Calculated properties

HSE06 gives Sc2N (space group P-3m1) (on the lattice of Sc2O) a density of states within about 0.2 eV of the Fermi level of 0.648 states/eV per atom and a mean Fermi velocity of 3.246 10⁵ m/s.
r²SCAN gives FeTaF₆ (space group Fm3̄m) a density of states within about 0.2 eV of the Fermi level of 0.616 states/eV per atom, a spin polarisation near the Fermi level of -100 % and a largest spin moment on one atom of 3.471 μB.
GGA-PBEsol predicts that MoP4 (space group C2/c) has a density of states within about 0.2 eV of the Fermi level of 0.088 states/eV per atom.
HSE06 predicts that BaIr2Pd (space group R3m) has a density of states within about 0.2 eV of the Fermi level of 0.765 states/eV per atom and a mean Fermi velocity of 3.184 10⁵ m/s.
WC predicts that RuCu (space group P4/mmm) (cell parameters taken from RuIr) has a density of states within about 0.2 eV of the Fermi level of 1.625 states/eV per atom, a mean Fermi velocity of 3.167 10⁵ m/s and a largest spin moment on one atom of 0.000 μB.
BEEF-vdW gives YAgGe (space group P6₃mc) a density of states within about 0.2 eV of the Fermi level of 0.149 states/eV per atom.
r²SCAN predicts that Pb₇Sn₃ (space group C2/m) (biaxially strained by -2% in the (001) plane) has a density of states within about 0.2 eV of the Fermi level of 0.493 states/eV per atom and a mean in-plane stress, positive in tension of -1.071 GPa.
rVV10 predicts that SnPt2Se6 (space group P-3m1) (+1.5% biaxial strain in the (0001) plane, other dimensions held) has a density of states within about 0.2 eV of the Fermi level of 0.192 states/eV per atom, an energy relative to the unstrained cell of 5.746 meV/atom and a mean in-plane stress, positive in tension of 2.522 GPa.
HSE06 gives TiHfMoSi₆ (space group P2) a density of states within about 0.2 eV of the Fermi level of 0.208 states/eV per atom.
r²SCAN gives CaMnRhP₂ (space group I4̄m2) a density of states within about 0.2 eV of the Fermi level of 0.370 states/eV per atom.
rev-vdW-DF2 gives TaTiCN (space group Pmn2₁) a density of states within about 0.2 eV of the Fermi level of 0.284 states/eV per atom.
SCAN+rVV10 predicts that TiNiSi (space group P6̄2m) has a density of states within about 0.2 eV of the Fermi level of 0.569 states/eV per atom.
LDA+SOC predicts that IrPd₃ (space group I4/mmm) has a density of states within about 0.2 eV of the Fermi level of 1.468 states/eV per atom and a mean Fermi velocity of 2.298 10⁵ m/s.
HSE06 predicts that ScCu4In (space group F-43m) has a density of states within about 0.2 eV of the Fermi level of 0.083 states/eV per atom.
optB88-vdW gives Hf₃TiC₂N₂ (space group Pmm2) a density of states within about 0.2 eV of the Fermi level of 0.232 states/eV per atom.
HSE06 gives CaZnAl (space group Imma) a density of states within about 0.2 eV of the Fermi level of 0.336 states/eV per atom.